First-principles data

r²SCAN molecular dynamics gives the recoil ejection of Hf from the surface of clean (-111) surface of monoclinic HfO2 (1.31 nm² slab at 0 K, Hf launched at 17.38 eV along the outward normal from 0.91 Å below the top atom, 6 bonds to substrate O, single run) a magnetisation integrated within the Hf's atomic spheres at t = 13.65 fs of 0.00 Bohr magnetons, a magnetisation integrated within the Hf's atomic spheres at t = 25.26 fs of 0.00 Bohr magnetons, a magnetisation integrated within the Hf's atomic spheres at t = 41.1 fs of 0.00 Bohr magnetons, a magnetisation integrated within the Hf's atomic spheres at t = 58.99 fs of 0.00 Bohr magnetons, a magnetisation integrated within the Hf's atomic spheres at t = 78.66 fs of 0.00 Bohr magnetons and a magnetisation integrated within the Hf's atomic spheres at t = 108.3 fs of 0.00 Bohr magnetons.